Calculated properties

Within r2SCAN+rVV10 on rev-vdW-DF2 geometries, an ordered monolayer of the alkyne C6H10 (R-C≡CH → RCC* + ½ H2, R = butyl) on bare Co(0001) (5.44 molecules per nm², 2 per cell) (remark: not checked against measurements; uncertain by about 0.2 μB) is found to have a FM slab spin moment difference, coated minus uncoated of -0.5 μB per molecule.